Computed values

A neutral Nb vacancy (next to 7 Mn, 6 Nb and 1 Ru) in Nb6Mn5Ru (Immm) (24-atom cell) was studied in N12, where its density of states within about 0.4 eV of the Fermi level equals 0.774 states/eV per atom.

Au3Sn (#63) was studied in DFT (r2SCAN), where its density of states within about 0.4 eV of the Fermi level equals 0.369 states/eV per atom.

Within DFT-PBEsol, Li substituting for Cu in SrCu2Si2 (I4/mmm) (1 in 10) is found to have a density of states within about 0.4 eV of the Fermi level of 0.333 states/eV per atom.

PtAu4Ag (#36) was studied in DFT (LDA), where its density of states within about 0.4 eV of the Fermi level equals 0.360 states/eV per atom.

Within DFT (r2SCAN), a Cu substitutional on Ni (Cu_Ni) (site 1 of 2) in Hf2TiPd2Ni2Sb4 (#1) (1 in every 6 substituted) is found to have a density of states within about 0.4 eV of the Fermi level of 0.390 states/eV per atom.

Within DFT (r2SCAN), an Au substitutional on Ru (Au_Ru) in CaRu2Ga3 (#63) (1 in every 8 substituted) is found to have a density of states within about 0.4 eV of the Fermi level of 0.512 states/eV per atom.

A Cu substitutional on Zn (Cu_Zn) in Ti3ZnN (#63) (25% Cu doping) was studied in r2SCAN-L, where its density of states within about 0.4 eV of the Fermi level equals 0.722 states/eV per atom.

A neutral S vacancy (next to 2 In and 2 Sc) in ScIn2S4 (Imma) (28-atom cell) was studied in DFT-PBEsol, where its density of states within about 0.4 eV of the Fermi level equals 0.311 states/eV per atom.

Within mBEEF, a Bi substitutional on Ta (Bi_Ta) in HfZrTaSe6 (#156) (1 in every 4 substituted) is found to have a density of states within about 0.4 eV of the Fermi level of 0.206 states/eV per atom.

Ir2Ni12CuAg (Cmmm) was studied in BEEF-vdW, where its density of states within about 0.4 eV of the Fermi level equals 1.430 states/eV per atom, its spin polarisation near the Fermi level equals -45.24 % and its largest spin moment on one atom equals 0.656 μB.

The neutral S vacancy (V_S) (site 3 of 4) in NbMoS2Se2 (#6) (supercell size: 24 atoms) was studied in rVV10, where its density of states within about 0.4 eV of the Fermi level equals 0.561 states/eV per atom.

A neutral Ge self-interstitial (Ge_i) in Ba3Ge2Si2 (#71) (supercell size: 35 atoms) was studied in r2SCAN+SOC, where its density of states within about 0.4 eV of the Fermi level equals 0.416 states/eV per atom.

Hf3Zn2Pb (P4/mmm) was studied in optB88-vdW, where its density of states within about 0.4 eV of the Fermi level equals 0.708 states/eV per atom.

Within DFT-PBEsol, Hf3Co4Si4 (Immm) is found to have a density of states within about 0.4 eV of the Fermi level of 0.649 states/eV per atom.

Within TM, a vanadium substitutional on Ta in TaWS4 (#59) (1 in every 4 substituted) is found to have a density of states within about 0.4 eV of the Fermi level of 0.444 states/eV per atom.

Sr4BiTe3 (#221) was studied in hybrid DFT (HSE06), where its density of states within about 0.4 eV of the Fermi level equals 0.462 states/eV per atom.

Within DFT (r2SCAN), BaPdGeSi2 (#107) is found to have a density of states within about 0.4 eV of the Fermi level of 0.333 states/eV per atom.

A P substitutional on O (P_O) (site 1 of 3) in Ga2Al3O8 (#12) (1 in every 16 substituted) was studied in mBEEF, where its density of states within about 0.4 eV of the Fermi level equals 0.102 states/eV per atom.

Within optPBE-vdW, a neutral Y vacancy in YCuSi (P4/nmm) (24-atom cell) is found to have a density of states within about 0.4 eV of the Fermi level of 0.432 states/eV per atom.

The neutral La vacancy (V_La) (next to 4 Ge and 3 In) in La2InGe (#38) (supercell size: 28 atoms) was studied in r2SCAN+SOC, where its density of states within about 0.4 eV of the Fermi level equals 0.749 states/eV per atom.

Within DFT (r2SCAN), a Ga substitutional on Sn (Ga_Sn) in EuCdSn (#186) (1 in every 12 substituted) (remark: doubtful) is found to have a density of states within about 0.4 eV of the Fermi level of 2.261 states/eV per atom.

Within r2SCAN+SOC, a B substitutional on C (B_C) (site 3 of 3) in Hf4Ti3C3N4 (#160) (16.7% B doping) is found to have a density of states within about 0.4 eV of the Fermi level of 0.297 states/eV per atom.

Within AM05, TaNb7P8 (Cmm2) is found to have a density of states within about 0.4 eV of the Fermi level of 0.250 states/eV per atom.

Within DFT (r2SCAN), a neutral Pd vacancy in PdNi2Ge2Si (P4mm) (24-atom cell) is found to have a density of states within about 0.4 eV of the Fermi level of 0.456 states/eV per atom.